Computed values

- orthorhombic Cr2Zr2TiO12 (Pbcn): r2SCAN total (electronic + ionic) dielectric constant 11.8
- monoclinic ordered OsSiTe0.5Se0.5 (P2_1): PBEsol modulus of rigidity (G) 110 GPa, Young modulus 269 GPa
- orthorhombic Sr4NiOsO8 (Cmmm), (1 1 0) slab: r2SCAN workfunction 3.51 eV
- Cs18Br19 (P2/m): HSE06 calculated electronic band gap 3.22 eV
- pyrite-type MgSe2: r²SCAN+rVV10 calculated density 4.53 g/cm3, ΔE vs. competing phases -23 meV atom⁻¹, cohesion energy 3.40 eV per atom
- tetragonal YZr2VO8 (I-4): r2SCAN modulus of rigidity (G) 47 GPa, Young modulus 130 GPa
- δ-Ga2O3: HSE06 calculated electronic band gap 4.33 eV; vs measured: Ga2O3 (β, C2/m): band gap 4.7 eV
- MnHfO3 (R-3): r²SCAN+U modulus of rigidity (G) 58 GPa, Young modulus 156 GPa
- scheelite-type RbReO4: DD-RSH-CAM with spin-orbit coupling calculated excess of the smallest direct bandgap over the fundamental bandgap at the DD-RSH-CAM level 0.00 eV
- orthorhombic LiCd2AlTe4 (Pmn2_1): HSE06+D3 formation energy from the elements -0.63 eV per atom
- triclinic MnFeTi2O6 (P1): r²SCAN+U highest magnetic moment on any atom 4.13 μB, magnetization 0.00 T, energetic preference for ferromagnetism over the lowest-lying alternative ordering -13 meV per magnetic atom
- NaSi3BO8 (P-1): HSE06 calculated lowest direct bandgap 7.39 eV
- rhombohedral LaY2Pt9 (R-3m), (10-14) slab: r2SCAN E_surf 1.65 J/m2
- cubic ordered GaSb0.75As0.25 (P-43m): r²SCAN+rVV10 formation energy from the elements -0.24 eV per atom
- KLa2Sb3O11 (Pn-3): r2SCAN calculated density 6.28 g/cm3, cohesion energy 5.08 eV per atom
- tetragonal Na3Ba4CuTe4F4 (P-42m): HSE06 calculated electronic band gap 3.21 eV